{"compound": "tetragonal BaZrO3", "space_group": "I4/mcm", "system": "Ti on the Ba site, 1 in 6", "method": "r²SCAN", "total magnetization of the cell [Bohr magnetons]": 2, "largest atomic spin magnetic moment [Bohr magnetons]": 1.207}